First-principles data

Crystal	System	Theory	Remark	Electric quadrupole coupling constant C_Q of the O-17 nucleus [MHz]
amorphous In-Ga-Zn oxide (In:Ga:Zn = 3:2:1)	O atom (bonded to 1 In, 1 Ga and 2 Zn; 3.33 Å from the defect) at an O vacancy with one H 6.8 Å away (charge +1; as H on metal; the missing O was bonded to 2 In, 1 Ga and 1 Zn; the metals nearest to the vacant site are Zn at 1.9 Å, In at 1.9 Å, Ga at 2.3 Å, In at 2.5 Å and In at 3.4 Å)	HSE06 on r²SCAN geometries	such values missed their lab check; a learned potential made the glass; includes a lasting rearrangement of the glass	2.10
amorphous In-Ga-O with In:Ga = 2:1	O atom (bonded to 1 In and 2 Ga; 2.94 Å from the defect) at interstitial H (charge -1; as H on metal; nearest metals In at 1.8 Å, In at 2.3 Å, Ga at 2.5 Å, In at 3.2 Å and Ga at 3.5 Å)	HSE06 on r²SCAN geometries	such values missed their lab check; a learned potential made the glass; usually not the lowest form at this charge	5.44